{"formula": "RuCoSi4", "sg": "R-3m", "xc": "SCAN", "density of states within about 0.2 eV of the Fermi energy [states/eV per atom]": 0.302}
{"formula": "rorisite (CaFCl)", "sg": "P4/nmm", "case": "+2.4% biaxial strain in the (100) plane", "xc": "DFT (r2SCAN)", "remark": "doubtful", "direction-averaged hole mass m_h (harmonic mean) [m_e]": 1.953}
{"formula": "Cd2ZnCl6", "case": "2D form, +2.4% biaxial strain in its plane", "xc": "r2SCAN+D3(BJ)", "ionisation energy [eV]": 8.24}
{"formula": "HfCo2NiSi4", "sg": "Pm", "xc": "SevenNet-0 (machine-learned potential)", "bulk elastic modulus [GPa]": 152}